Simulation summary

At the HSE06 ΔSCF on r2SCAN geometries level, a defect pair of a substitutional carbon impurity at the oxygen site and a substitutional tantalum impurity at the hafnium site in ZrHfO4 (space group Pc) (polar orthorhombic phase, Hf and Zr in alternate (001) planes, charge +3, on the O site with 2 Hf at 2.04 to 2.13 Å and 1 Zr at 2.17 Å, atom: Ta with 6 O at 1.96 to 2.20 Å and 1 C at 2.04 Å, part of the defect) (remark: such values missed their lab check, which had only other elements; the frozen core may make Ta's shifts 10 to 20% too large) shows a ΔE_B(Ta 4f) relative to Ta_Hf (q = +1) of -0.74 eV.